DFT results

Ni2MoTi3 in P4/mmm was studied in SG4, where its average volume per atom equals 13.9 Å3/atom.
MgCdZnO3 in R3m was studied in r²SCAN, where its average volume per atom equals 13.2 Å3/atom.
Within TM, Sn2LaSb in P4/mmm is found to have an average volume per atom of 26.5 Å3/atom.
Ti3GeO8 in C2/m was studied in PBEsol, where its average volume per atom equals 10.1 Å3/atom.
Within GFN1-xTB (tight binding), In6P2As3Sb in P-4m2 is found to have an average volume per atom of 28.5 Å3/atom.
Within PBEsol, Rh2Mo4Nb5Ta in I4/mmm is found to have an average volume per atom of 16.1 Å3/atom.
Within PBEsol, delafossite CuYO2 in R-3m (+1.6% biaxial strain in the (0001) plane) is found to have an average volume per atom of 15.4 Å3/atom.
Within r²SCAN, CaSnS2 in P4/mmm (+3% biaxial strain in the (001) plane) is found to have an average volume per atom of 25.1 Å3/atom.
perovskite RuYO3 was studied in PBEsol, where its average volume per atom equals 11.2 Å3/atom.
AlGa2Rh3 in P4/mmm was studied in PET-OMat-S (machine-learned potential), where its average volume per atom equals 13.8 Å3/atom.
Na3TeF in Pm-3m (-0.8% biaxial strain in the (001) plane) was studied in MACE-MPA-0 (machine-learned potential), where its average volume per atom equals 21.1 Å3/atom.
Within MACE-MPA-0 (machine-learned potential), ScLaGeO5 in C2/c is found to have an average volume per atom of 13.8 Å3/atom.
Tl2VF6 in Fm-3m was studied in PBEsol, where its average volume per atom equals 17.0 Å3/atom.
NaPS2 in C2/c was studied in LDA, where its average volume per atom equals 19.8 Å3/atom.
InAg in P4/nmm was studied in LAK, where its average volume per atom equals 23.4 Å3/atom.
Zn5S2Se3 in Imm2 (+2.4% uniaxial strain along [010]) was studied in r²SCAN, where its average volume per atom equals 21.6 Å3/atom.